Simulation summary

* β-Si₃N₄(0001) with 6.0 NH₂/nm² and 6.0 NH/nm², cell's unreacted N-H bonds (19, held in place) around the step N-H* + Hf(MeCp)2Me(OMe) → N-Hf(MeCp)2(OMe)* + CH4, 1.5 nm² per periodic cell: PBEsol Born charges (remark: not checked against measurements; the product may have lower forms; rough, from few k-points) summed infrared intensity of their stretches (after the step, field normal to the surface) 212 km/mol
* a-Al₂O₃ (7.2 F/nm²), C atom (bonded to H and 2 O) of intact adsorbed HCOOH, surface concentration Γ = 0.90 nm⁻²: PBEsol ΔSCF on r2SCAN+rVV10 geometries (remark: not checked against measurements; one small patch, and a learned potential made the glass; the surface is metastable, as it has a lower form; less sure, as electrons probably drifted into a level that the hole pulls down) core-level C 1s binding-energy shift (relative to C bonded to H and 2 O in gaseous HCOOH) 0.80 eV
* CoH(PF₃)₄ on the Co/Si-terminated CoSi(100) surface at an initial Si adatom coverage of 15.4 nm⁻², slab cell with a surface area of 1.56 nm²: r2SCAN+rVV10//rev-vdW-DF2 (remark: the same calculation in rev-vdW-DF2 missed its lab check on clean surfaces; the layer is metastable; the slab's lower magnetic state isn't used) adsorption energy (negative if bound) -0.70 eV, change in adsorption energy from the clean surface (positive if weaker) 0.13 eV
* amorphous indium zinc oxide (In:Zn = 1:3 in atomic ratio) with interstitial hydrogen, -1 charge state, H–Zn bond lengths 1.71 Å and 1.72 Å, shortest H···O distance 2.33 Å: DFT-r2SCAN (remark: a learned potential made the glass; this method's wavenumbers just missed their lab check) highest harmonic wavenumber of H 1550 cm-1, Bader charge of H -0.45 e
* the gas-phase reaction ZrCl3(acac) → ZrCl3 + acac, acac: acetylacetonato: a collision-limit estimate on ωB97M-V//PBE0-D3(BJ) (remark: not checked against measurements) log10 of an upper bound on the high-pressure rate constant in s⁻¹ (200 °C) -34.6, log10 of an upper bound on the high-pressure rate constant in s⁻¹ (300 °C) -25.0, log10 of an upper bound on the high-pressure rate constant in s⁻¹ (400 °C) -18.3
* gas-phase dissociative electron attachment e⁻ + Si(vinyl)F → SiF⁻ + C2H3: B2GP-PLYP-D3(BJ)//ωB97X-D3(BJ) (remark: not checked against measurements) thermochemical threshold energy at 0 K 2.87 eV
* Si, substitutional S atom, charge +1, spin 1/2, about C3v symmetry, nucleus: Si with 4 Si at 2.35 to 2.37 Å, 3.77 Å from the atom with the most spin, mean of 6 alike: r2SCAN on HSE06 geometries net spin on the atom (in its Voronoi cell) 0.010 electrons
* amorphous indium gallium zinc oxide with an atomic ratio of In:Ga:Zn = 3:1:2, O atom (bonded to 2 In and 1 Ga at 1.85 to 2.22 Å), defect-free, melt-quenched sample 7: DFT-r2SCAN (remark: such values missed their lab check; a learned potential made the glass) quadrupole coupling C_Q of ¹⁷O 4.81 MHz, field-gradient asymmetry η 0.12
* vitreous Si₄O₅N₂, reaction Si-O + HF → Si-F + H-O of one molecule with one Si-O bond, scission of one 1.64 Å bond chosen for its low-lying transition state, with 3 O and 1 N around the attacked silicon and 2 Si subtending 125° at the leaving oxygen: r2SCAN+rVV10 (remark: not checked against measurements; a learned potential made the glass) energy of the molecule beside the bond before it reacts (relative to the free gas and the empty glass) -0.34 eV
* the gas-phase reaction [Pb(OH)2]2 → 2 Pb(OH)2: ωB97M-V//PBE0-D3(BJ) (remark: not checked against measurements) dissociation enthalpy at 298 K 168.7 kJ/mol, Gibbs energy of reaction at 298 K and 1 bar 115 kJ/mol, Gibbs energy of reaction at 500 K and 1 bar 77 kJ/mol, Gibbs energy of reaction at 700 K and 1 bar 40 kJ/mol
* wurtzite-type AlN with scandium substituted on 25% of the cation sites, (0001) film, -3% biaxial strain, one Al₃₆Sc₁₂N₄₈ SQS, lowest-barrier unconstrained switching path found, 48 f.u.: DFT (LDA) (remark: not checked against measurements) switching barrier 88.0 meV per formula unit
* Si2ON2 (Cmc21), Se on N's site, with the pure elements as reservoirs: rev-vdW-DF2 with HSE06 band edges (remark: not converged with the cell's size; not checked against measurements) formation energy with Fermi level in mid gap 4.79 eV, most stable charge with Fermi level in mid gap 1 e
* antipolar o-Hf₀.₅Zr₀.₅O₂ (Pbca) with Ti substituted at 6.25% of the cation sites, epitaxially strained to the (111) plane of the polar phase at +1% biaxial strain, in its own lowest-energy orientation, single Hf₁₅Zr₁₅Ti₂O₆₄ SQS: r2SCAN+rVV10 (remark: not checked against measurements) energy relative to the polar Pca21 film -5.4 meV per formula unit
* gas-phase dissociative electron attachment e⁻ + 2-C5F8 → CF3CCCF2 + CF3⁻, parent molecule: octafluoro-2-pentyne: B2GP-PLYP-D3(BJ)//ωB97X-D3(BJ) (remark: not checked against measurements) thermochemical threshold energy at 0 K 1.90 eV
* hydrogenated a-Si containing 10 atomic percent hydrogen (represented by H₁₂Si₁₀₈), one NH3 molecule, lowest-energy site in one cell, centered 2.58 Å from the nearest atom of the pristine glass, shortest H–H contact 1.88 Å: PBE0-D3(BJ) on r2SCAN+rVV10 geometries (remark: not checked against measurements; a learned potential made the glass; bonds of the glass change) solution energy (from the free gas, negative if bound) -1.34 eV
* amorphous InGaZnO₄ generated with a cooling rate of 3 K/ps, O atom (bonded to 3 In and 1 Zn; 3.32 Å from the defect) at an O vacancy holding one H (charge +1; as H on metal; the missing O was bonded to 2 In and 1 Zn; nearest metals Zn at 2.1 Å, In at 2.1 Å, In at 2.1 Å, Ga at 3.0 Å and Zn at 3.5 Å): DFT-r2SCAN (remark: such values missed their lab check; a learned potential made the glass) quadrupole coupling C_Q of ¹⁷O -2.75 MHz, field-gradient asymmetry η 0.36
* bare AlN(10-10), surface Al atom (bonded to 3 N, and to Cl of the adsorbate; level with the adsorbate-free surface's top heavy atom; Al-N 1.78 to 1.90 Å, Al-adsorbate Cl 2.36 Å; one of 2 alike) beside intact adsorbed HfCl4, coverage 1.08 per nm²: HSE06 ΔSCF on r2SCAN+rVV10 geometries (remark: its lab check passed, but had no case like this; its calibration, in a metal, may not carry over) core-level Al 2p3/2 binding energy (from the vacuum level of the adsorbate-free surface, calibrated to one measured line) 78.00 eV
* decomposition of surface-bound cyclopentadienyl into an adsorbed CCHCHCHCH ring and one hydrogen adatom on the silicon-terminated (110) face of Mo₃Si: r2SCAN+rVV10//rev-vdW-DF2 (remark: not checked against measurements) reaction energy (each species adsorbed separately) 0.02 eV
* a free-standing (001) film of 7 cation layers cut from polar orthorhombic (Pca21) HfO2, polar axis c, bare, faces named by its polarization as cut: r2SCAN+rVV10 (remark: not checked against measurements; the film left that phase as it relaxed, and what it became depends on the search) effective coordination number in cation layer 7 (counted from the polarization's positive face) 4.8
* polar orthorhombic (Pca21) ZrO₂ with Ti on 6.25% of the cation sites, no applied stress, Zr₃₀Ti₂O₆₄ quasirandom supercell (one configuration), homogeneous reversal via polar-spacer layer interchange: r2SCAN+rVV10 (remark: not checked against measurements) energy of the reversed state relative to the start, with the dopants left in place 0.0 meV per formula unit, spontaneous polarization (half the charge switched along c) 52.4 μC/cm²
* the reaction SiC* → C* + Si* on Mo(110): harmonic transition-state theory on rev-vdW-DF2 (remark: this method missed its lab check on barriers) log10 of the forward rate constant in s⁻¹ (200 °C) 9.8, log10 of the forward rate constant in s⁻¹ (300 °C) 10.4, log10 of the forward rate constant in s⁻¹ (400 °C) 10.8, log10 of the backward rate constant in s⁻¹ (300 °C, per site at unit coverages) 7.3
* rutile SnO₂ (P4₂/mnm, No. 136), vanadium-on-Sn substitution: G₀W₀@r2SCAN + r2SCAN relaxation energies (remark: less sure for a partly filled d or f shell; the host's gap may be too narrow; not converged with the cell's size; not checked against measurements) transition level above valence band (+1/0) 1.61 eV
* Ag (Fm3̄m, No. 225): PBEsol on rescaled r2SCAN geometries (remark: not checked against measurements) bulk ballistic conductance per area at 300 K (along [110]) 0.925 ×10¹⁵ S/m²
* gaseous GaH2(SiMe3)⁻, doublet, anion of: dihydrido(trimethylsilyl)gallium: ωB97X-D3(BJ) Ga-H distance (center to ligand) 1.612 Å, Ga-Si distance 2.398 Å, H-Ga-H angle 113 degrees, H-Ga-Si angle 115 degrees
* pristine Ru(0001), surface Ru atom (bonded to H and 9 Ru; level with the adsorbate-free surface's top heavy atom; one of 2 alike) beside the adsorbed product of the step EtSH → SEt* + H* (EtSH dissociates at a bond to H), surface concentration Γ = 0.99 nm⁻²: r2SCAN ΔSCF on r2SCAN+rVV10 geometries (remark: its lab check passed, but had no case like this; the product may have lower forms) core-level Ru 3d5/2 binding energy (from the Fermi level, calibrated to one measured line) 279.68 eV, core-level Ru 3d5/2 binding-energy shift (relative to the substrate's own line) -0.31 eV, initial-state part of the Ru 3d5/2 shift (relative to the substrate's own line) -0.24 eV, final-state (screening) part of the Ru 3d5/2 shift (relative to the substrate's own line) -0.07 eV
* Ca and Si co-doped wurtzite AlN (8.33% and 8.33% of cation sites, respectively), (0001) film, -1% epitaxial strain, one Al₄₀Ca₄Si₄N₄₈ SQS supercell, single-domain state: DFT-PBEsol (remark: the same calculation in r2SCAN+rVV10 missed its lab check) piezoelectric constant d33,f of a clamped film (along its normal) 4.20 pm/V
* La4MgIr (F-43m), r2SCAN structure: DFT-PBEsol ballistic conductance per area (across the (001) plane) 0.177 ×10¹⁵ S/m², ballistic conductance per area (across the (110) plane) 0.174 ×10¹⁵ S/m², ballistic conductance per area (across the (111) plane) 0.176 ×10¹⁵ S/m²
* gas-phase ion-pair formation e⁻ + CoCp(CO)2 → CoCp(CO)⁻ + CO⁺ + e⁻: PBE0-D3(BJ)//ωB97X-D3(BJ) (remark: not checked against measurements; the double hybrid and the other functionals disagree) thermochemical threshold energy at 0 K 14.52 eV
* the gas-phase dissociation NiHF → NiF + H: PBE0-D3(BJ)//ωB97X-D3(BJ) (remark: not checked against measurements) bond dissociation energy at 0 K 2.81 eV
* baddeleyite (ZrO₂), As-on-O substitution, net charge +1, at the O lattice position having 3 Zr atoms 2.05 to 2.16 Å away: DFT-r2SCAN Bader charge of O (mean over 2 atoms 2.9 Å from the defect's centre) -1.35 e, Bader charge of Zr (one atom 3.2 Å from the defect's centre) 2.56 e, Bader charge of O (one atom 3.3 Å from the defect's centre) -1.31 e, Bader charge of O (one atom 3.4 Å from the defect's centre) -1.35 e, Bader charge of O (one atom 3.5 Å from the defect's centre, the lower in value of 2 sorts there) -1.36 e, Bader charge of O (one atom 3.5 Å from the defect's centre, the higher in value of 2 sorts there) -1.29 e
* polar orthorhombic (Pca21) ZrO2 with Y on 12.5% of the cation sites, Ce on 6.25% of the cation sites and compensating vacancies on 3.12% of the O sites, stress-free, one quasi-random Zr26Y4Ce2O62 cell: DFT-HSE06 (remark: not checked against measurements; the polar phase is strongly distorted) Hill bulk modulus 190 GPa, Hill shear modulus 86 GPa
* cyclo[CH(SiI₃)CHCHCHCH]* → Cp* + SiI₃* on Ni-terminated δ-Ni₂Si(100) (* = adsorbed, axes b < a < c): r2SCAN+rVV10//rev-vdW-DF2 (remark: not checked against measurements) reaction energy (each species adsorbed separately) -1.51 eV